Q: What does r²SCAN on r²SCAN+rVV10 geometries give for a surface Al atom (bonded to 3 O, and to Cl of the adsorbate; 0.5 Å above the adsorbate-free surface's top heavy atom) beside reacted Si2Cl6 (split into Cl5Si2 (on Al and O) and Cl (on Al)) on bare alpha-Al2O3 (0001) (coverage 0.73 × 10¹⁴ cm⁻²) (remark: other products may be lower)?
A: The Bader charge on Al in the ground state is 2.46 e and the net Bader charge of the core-ionized aluminum atom, core-hole charge included is 2.88 e.